When Cd2SnSeS3 (P1) is calculated with DFT-LDA (remark: doubtful: it includes the strain energy of another functional's geometry), the mixing energy relative to Cd2SnSe4 and Cd2SnS4 in the I-4 structure is 0.843 meV per atom.